Simulation summary

1. ordered In0.5Ga0.5Bi [I-42d, #122], (102) surface plane: r2SCAN meta-GGA surface energy 0.4 J/m²